Formula & Symmetry & Case & Theory & Remark & Result & observed \\
\hline
Rb2AgTaS4(010) & Fddd & 10.1 Å film & PET-OMAD-S (machine-learned potential) & - & surface energy 0.23 J/m2 & - \\
Sn4Ge4Se5Te3 & Pm & - & r²SCAN+rVV10 & - & theoretical smallest direct gap 0.744 eV & - \\
InGa2Te3 & Cm & 2D slab, 1 layer & HSE06+D3(BJ) & - & theoretical band gap 2.12 eV & - \\
Pd4Au3(010) & Immm & 7.9 Å film & MACE-MPA-0 (machine-learned potential) & - & surface energy 1.37 J/m2 & - \\
Fe2PtPd(110) & P4/mmm & 3.8 Å film & HSE06 & doubtful: it includes the strain energy of another functional's geometry & surface energy 1.81 J/m2 & - \\
ordered CaMg1.5Zn0.5(10-10) & P63/mmc & 10.6 Å film & PBEsol & - & density of states within about 0.2 eV of the Fermi level 0.788 states/eV per atom & - \\
TiAl3-type Pd3In & I4/mmm & Sb substituting for Pd (site 2 of 2), 1 in 24 & HSE06 & - & density of states within about 0.4 eV of the Fermi level 0.294 states/eV per atom & - \\
Fe3Al2Si3 & P-1 & substitutional Se impurity at the Si site (11-fold site), 1 in 12 & r2SCAN & - & net spin moment of the cell 2 μB; largest spin moment on one atom 0.743 μB & - \\
HfTiSe2Te2 & Cm & sheet, 3 layers & LDA & - & theoretical band gap 0.00 eV & - \\
U2N2Te & I4/mmm & (101) surface, 11.0 Å film & BLYP & - & net moment 0.80 μB/atom & - \\
Zr2MoGe6 & C222 & neutral Mo-on-Zr antisite, 36-atom cell & r2SCAN & - & density of states within about 0.4 eV of the Fermi level 0.329 states/eV per atom & - \\
Rh8Co(001) & I4/mmm & 7.5 Å film & HSE06 & not the ground state; doubtful & work function 4.59 eV & - \\
In5Ga3Se4S4 & P1 & neutral S antisite on the Se site (site 3 of 4), 32-atom cell, from the pure elements & rVV10 & - & defect formation energy -0.35 eV & - \\
CuTa2O6(001) & P-1 & 5.9 Å film & HSE06 & not the ground state & theoretical band gap 4.16 eV & bulk CuTa2O6 (phase not stated): band gap 2.4 eV \\
alpha-Sn & Fd-3m & substitutional Ni, 1 in 32 & r2SCAN & - & lattice constant a 6.511 Å; mean distance from the doped site to its 4 nearest neighbours 2.468 Å; change in volume per atom -2.549 % & - \\
Mg2CdZn2O5 & Imm2 & substitutional Mn impurity at the Zn site (site 1 of 2), 1 in 10 & HSE06 & - & theoretical widest gap near the Fermi level 1.812 eV; theoretical gap between filled and empty levels 1.812 eV; net spin moment of the cell 5 μB; largest spin moment on one atom 4.248 μB & - \\